Q: What does DFT-LDA give for MnP-type CrP in Pnma?
A: The bulk elastic modulus is 232 GPa.